DFT results

compound & symmetry & case & theory & theoretical largest spacing between adjacent energy levels near the Fermi level [eV] & theoretical HOMO-LUMO gap [eV] \\
\hline
Ba2MgB2O6 & R-3m & Zn substituting for B, 1 in 8 & r2SCAN & 4.890 & 0.000 \\